Simulation summary

| Compound | Symmetry | System | Theory | Remark | Result | measured |
|---|---|---|---|---|---|---|
| Nd₂CdSb₄ | P4̄m2, #115 | - | r²SCAN+rVV10 | - | volume 29 Å³ per atom | - |
| Re₇Co₃ | P2₁, #4 | - | DFT-r2SCAN | - | incompressibility 326 GPa | - |
| Ag₂BeGeSe₄ | I4̄, #82 | - | DFT-r2SCAN | - | formation energy -0.4 eV per atom | - |
| wurtzite GaAs | - | - | DFT-HSE06 | - | theoretical minimum vertical gap between the valence and conduction bands 1.44 eV | GaAs (zincblende, F-43m): band gap = 1.43 eV |
| CaPr2Te4 | I-42d | - | G0W0@r²SCAN, before the exciton | 4f levels left out | one-shot GW bandgap before subtracting the exciton binding energy 2.14 eV | - |
| Ga8SbAs7 | F-43m | (100) surface | DFT-r2SCAN | - | specific surface energy 0.9 J m-2 | - |
| TiNb₅C₆ | C2/m, #12 | dilute-limit Cr incorporation | DFT-r2SCAN | - | Cr solution energy E_sol 0.46 eV; ΔH_sol(Cr) at saturation 0.46 eV; relaxation volume of the Cr solute -3.2 Å³ | - |
| AgCuHgGeS₄ | I4̄, #82 | - | DFT-r2SCAN | - | theoretical minimum vertical gap between the valence and conduction bands 0.26 eV | - |
| Lu7InTa8O32 | C2 | - | r²SCANh | - | theoretical bandgap 5.6 eV | - |
| Al₄AsP₃ | Amm2, #38 | - | r²SCAN+rVV10 | - | shear modulus 49 GPa; modulus of elasticity 125 GPa | - |
| Cd₂Sn₂As₃N | C2, #5 | - | DFT-r2SCAN | - | net magnetic moment μ 0.0 Bohr magnetons per atom | - |
| RhAl2 | Fd-3m | - | DFT-r2SCAN | - | density 5.84 g cm⁻³; energy relative to competing phases 33 meV per atom; E_coh 5.05 eV per atom; DOS at the Fermi level 0.37 per eV per atom | - |